DFT results

- gas-phase dissociation Mo(NtBu)⁻ → Mo⁻ + NtBu: ωB97M-V//ωB97X-D3(BJ) (remark: not checked against measurements) dissociation energy at 0 K 3.51 eV
- CO adsorbed on bare Si0.5Ge0.5(100), with buckled dimers (p(2×2)), coverage 0.82 per nm², intact: rev-vdW-DF2//r2SCAN+rVV10 (remark: the same calculation in r2SCAN+rVV10 missed its lab check; one random arrangement of the alloy) adsorption energy (negative if bound) -1.03 eV